1. indium gallium oxide (amorphous, 1 In per 2 Ga), O atom (neighbours Ga at 1.85 Å (which has 4 O), Ga at 1.98 Å (5 O), In at 2.13 Å (5 O); 3.13 Å from the defect) at an O vacancy (charge 0; the missing O was bonded to 4 In; nearest metals In at 1.9 Å, In at 2.1 Å, In at 2.2 Å, Ga at 3.3 Å and In at 3.6 Å): r2SCAN with a full core hole (remark: such values missed their lab check; a learned potential made the glass) O K-edge XAS onset shift vs. the same atom in the defect-free structure -0.35 eV, shift in the center of gravity of the O K-edge absorption relative to the same atom without the defect 0.15 eV
2. amorphous Ga-Zn oxide (Ga:Zn = 1:5), O atom (neighbours Zn at 1.79 Å (which has 3 O), Zn at 1.91 Å (4 O), Zn at 1.91 Å (4 O); 3.02 Å from the defect) at an O vacancy (charge 0; the missing O was bonded to 1 Ga and 2 Zn; nearest metals Ga at 1.5 Å, Zn at 1.5 Å, Zn at 2.2 Å, Zn at 3.2 Å and Zn at 3.6 Å): LAK with a full core hole on r2SCAN geometries (remark: such values missed their lab check; a learned potential made the glass) O K-edge XAS onset shift vs. the same atom in the defect-free structure -0.28 eV, shift in the center of gravity of the O K-edge absorption relative to the same atom without the defect 0.18 eV
3. a-InGaZnO (In:Ga:Zn = 3:1:2), O atom (neighbours Ga at 1.83 Å (which has 4 O), In at 2.11 Å (5 O), Zn at 2.18 Å (4 O), In at 2.33 Å (6 O); 1.65 Å from the defect) at an O vacancy (charge +2; the missing O was bonded to 1 In, 2 Ga and 1 Zn; nearest metals Zn at 2.2 Å, Ga at 2.3 Å, Ga at 2.4 Å, In at 2.5 Å and Zn at 3.4 Å): LAK with a full core hole on r2SCAN geometries (remark: such values missed their lab check; a learned potential made the glass) O K-edge XAS onset shift vs. the same atom in the defect-free structure 0.25 eV, shift in the center of gravity of the O K-edge absorption relative to the same atom without the defect -0.23 eV
4. a-InGaZnO4 model prepared by cooling at 3 K/ps, O atom (of a hydroxyl; neighbours Ga at 2.03 Å (which has 5 O), In at 2.26 Å (6 O), Zn at 2.38 Å (5 O); H at 0.968 Å; 0.97 Å from the defect) at interstitial H (charge +1; as a hydroxyl; nearest metals Ga at 2.5 Å, Zn at 2.7 Å, Zn at 2.7 Å, In at 2.8 Å and Zn at 2.8 Å): LAK with a full core hole on r2SCAN geometries (remark: such values missed their lab check; a learned potential made the glass) O K-edge XAS onset shift vs. the same atom in the defect-free structure 0.97 eV, shift in the center of gravity of the O K-edge absorption relative to the same atom without the defect 0.42 eV
5. amorphous In-Zn oxide (In:Zn = 5:1), O atom (of a hydroxyl; neighbours Zn at 1.96 Å (which has 4 O), In at 2.21 Å (6 O), In at 2.39 Å (6 O); H at 1.009 Å; 1.01 Å from the defect) at interstitial H (charge +1; as a hydroxyl; nearest metals Zn at 2.4 Å, In at 2.6 Å, In at 2.7 Å, In at 2.8 Å and Zn at 2.8 Å): r2SCAN with half a core hole (remark: such values missed their lab check; a learned potential made the glass) O K-edge XAS onset shift vs. the same atom in the defect-free structure 2.27 eV, shift in the center of gravity of the O K-edge absorption relative to the same atom without the defect 1.73 eV
6. amorphous In-Zn oxide (In:Zn = 2:1), O atom (neighbours In at 2.14 Å (which has 5 O), In at 2.17 Å (6 O), In at 2.19 Å (5 O), In at 2.25 Å (5 O); 2.91 Å from the defect) at an O vacancy (charge +2; the missing O was bonded to 2 In and 2 Zn; nearest metals Zn at 2.0 Å, In at 2.2 Å, Zn at 2.3 Å, In at 2.4 Å and In at 3.6 Å): r2SCAN with half a core hole (remark: such values missed their lab check; a learned potential made the glass; includes a lasting rearrangement of the glass) O K-edge XAS onset shift vs. the same atom in the defect-free structure 0.02 eV, shift in the center of gravity of the O K-edge absorption relative to the same atom without the defect -0.15 eV
7. indium gallium oxide (amorphous, 3 In per 1 Ga), O atom (neighbours Ga at 1.89 Å (which has 4 O), Ga at 1.97 Å (4 O), In at 2.23 Å (6 O), In at 2.43 Å (5 O); 3.97 Å from the defect) at an O vacancy (charge +2; the missing O was bonded to 2 In and 2 Ga; nearest metals Ga at 2.0 Å, Ga at 2.1 Å, In at 2.6 Å, In at 2.7 Å and In at 3.6 Å): LAK with a full core hole on r2SCAN geometries (remark: such values missed their lab check; a learned potential made the glass) O K-edge XAS onset shift vs. the same atom in the defect-free structure 0.28 eV, shift in the center of gravity of the O K-edge absorption relative to the same atom without the defect -0.22 eV
8. a-InGaZnO (In:Ga:Zn = 1:2:1), O atom (of a hydroxyl; neighbours In at 2.17 Å (which has 5 O), In at 2.26 Å (6 O), Zn at 2.26 Å (5 O); H at 0.971 Å; 0.97 Å from the defect) at interstitial H (charge +1; as a hydroxyl; nearest metals In at 2.6 Å, Zn at 2.7 Å, In at 2.8 Å, Zn at 2.9 Å and In at 3.0 Å): r2SCAN with a full core hole (remark: such values missed their lab check; a learned potential made the glass) O K-edge XAS onset shift vs. the same atom in the defect-free structure 2.14 eV, shift in the center of gravity of the O K-edge absorption relative to the same atom without the defect 0.73 eV
9. indium gallium oxide (amorphous, 1 In per 1 Ga), O atom (neighbours Ga at 1.85 Å (which has 4 O), Ga at 1.88 Å (5 O), In at 2.21 Å (5 O); 3.9 Å from the defect) at an O vacancy (charge +2; the missing O was bonded to 2 In and 1 Ga; nearest metals In at 2.1 Å, In at 2.7 Å, Ga at 3.0 Å, Ga at 3.0 Å and Ga at 3.2 Å): r2SCAN with half a core hole (remark: such values missed their lab check; a learned potential made the glass; includes a lasting rearrangement of the glass) O K-edge XAS onset shift vs. the same atom in the defect-free structure 0.22 eV, shift in the center of gravity of the O K-edge absorption relative to the same atom without the defect 0.40 eV
10. gallium zinc oxide (amorphous, 2 Ga per 1 Zn), O atom (neighbours Ga at 1.83 Å (which has 4 O), Ga at 1.88 Å (5 O), Ga at 1.91 Å (4 O); 3.2 Å from the defect) at an O vacancy (charge 0; the missing O was bonded to 2 Ga and 1 Zn; nearest metals Ga at 1.5 Å, Ga at 1.6 Å, Zn at 3.3 Å, Ga at 3.3 Å and Ga at 3.5 Å): r2SCAN with half a core hole (remark: such values missed their lab check; a learned potential made the glass) O K-edge XAS onset shift vs. the same atom in the defect-free structure -0.16 eV, shift in the center of gravity of the O K-edge absorption relative to the same atom without the defect 0.24 eV
11. a-InGaZnO (In:Ga:Zn = 5:1:3), O atom (neighbours Zn at 2.02 Å (which has 4 O), In at 2.04 Å (4 O), Zn at 2.13 Å (4 O), In at 2.23 Å (6 O); 2.51 Å from the defect) at an O vacancy (charge +2; the missing O was bonded to 2 In and 2 Zn; nearest metals In at 2.1 Å, Zn at 2.2 Å, In at 2.6 Å, Zn at 2.8 Å and In at 3.4 Å): r2SCAN with half a core hole (remark: such values missed their lab check; a learned potential made the glass) O K-edge XAS onset shift vs. the same atom in the defect-free structure -0.82 eV, shift in the center of gravity of the O K-edge absorption relative to the same atom without the defect -0.47 eV